crystal; case; functional; remark; log10 of the rate constant from the adsorbed state in s⁻¹ at 250 °C
amorphous SiO2 with 4.1 OH per nm², carrying the product of Ru(chd)(CO)3 → Ru(chd)(CO)2* + CO; reaction Ru(chd)(CO)2* + H2 → RuH(CO)2(chd·H)*, 1.45 nm² cell, gas at 10 Pa; transition-state theory on HSE06-D3(BJ)//r²SCAN+rVV10; "not checked against measurements; one patch of a glass that a learned potential made; the precursor's own reaction is doubtful; the slab has a lower form; with estimated vibrations"; -3.4